- NbLaBa2O6 (space group C2/m), +1% uniaxial strain parallel to [010]: DFT-PBEsol (remark: without LO-TO splitting) top optical phonon 749 cm⁻¹